Simulation summary

Li<sub>2</sub>ZnBr<sub>3</sub>Cl (Cm)
functional: DD-r2SCANH+SOC
theoretical band gap: 6.76 eV

Zn<sub>2</sub>SnGeO<sub>6</sub> (R3)
functional: DD-r2SCANH+SOC
theoretical band gap: 4.92 eV

Mg<sub>3</sub>Zn<sub>3</sub>GeO<sub>8</sub> (C2/m)
functional: HSE06 hybrid DFT
theoretical band gap: 4.00 eV

Ti<sub>2</sub>SnN (R3m)
functional: OFR2
theoretical band gap: 0.00 eV